{"formula": "ordered Hf0.25Zr0.75O2", "sg": "Pmm2", "xc": "GGA-PBE", "remark": "doubtful", "directionally averaged hole effective mass (harmonic mean) [m_e]": 1.612}
{"formula": "InGa2PBi2", "sg": "I-4m2", "xc": "PBEsol+D3(BJ)", "density of states within about 0.2 eV of the Fermi energy [states/eV per atom]": 0.146}
{"formula": "ScCu2", "sg": "I4/mmm", "case": "at 10 GPa", "xc": "PET-OMat-S (machine-learned potential)", "mean atomic volume [A^3/atom]": 13.9}
{"formula": "In2Ga2SbAs3", "sg": "Pm", "xc": "GGA-PBEsol", "bulk elastic modulus [GPa]": 57}
{"formula": "rocksalt vanadium nitride", "xc": "MS2", "calculated band gap [eV]": 0.00, "experimental value": "band gap = 0 eV (NaCl type, a metal, no gap)"}
{"formula": "NbMo", "sg": "Cmmm", "xc": "GGA-PBEsol", "density of states within about 0.2 eV of the Fermi energy [states/eV per atom]": 0.606, "mean Fermi velocity ⟨vF⟩ [10⁵ m/s]": 7.884}
{"formula": "CrNbF6", "sg": "I4/mmm", "case": "+4.5% biaxial strain in the (001) plane", "xc": "r2SCAN meta-GGA", "total magnetic moment per atom [μ_B/atom]": 0.38}
{"formula": "In4CN3", "sg": "Pm-3m", "case": "on the lattice of Hf4CN3", "xc": "MACE-MPA-0 (machine-learned potential)", "polycrystalline longitudinal elastic wave velocity vl [km s⁻¹]": 7.430, "aggregate shear-wave velocity VS [km s⁻¹]": 3.887, "Debye characteristic temperature from elastic data [K]": 569.6}